DFT results

Within r2SCAN on HSE06 geometries, a vacant oxygen site complexed with calcium at the hafnium position in monoclinic hafnium oxide in P21/c (charge -1, spin 1/2, on the O site with 3 Hf at a mean 2.08 Å, about C1 symmetry, nucleus: Hf with 6 O at 2.04 to 2.23 Å, 3.44 Å from the atom with the most spin) is found to have a N↑ − N↓ in the atom's Voronoi cell of 0.228 electrons.